Simulation summary

a single molybdenum adatom on molybdenum (110) with silver on a quarter of the top-layer lattice sites was studied in r²SCAN+rVV10 (remark: the added element's arrangement is assumed), where its nearest Mo neighbor distance at the minimum-energy binding site equals 2.37 Å, its vertical distance above the outermost atom of the clean surface, at the minimum-energy site equals 1.32 Å, its Bader charge at the most stable site equals -0.02 e and its magnitude of the adatom's Hirshfeld magnetic moment (spin only) at the lowest-energy site equals 0.00 μ_B.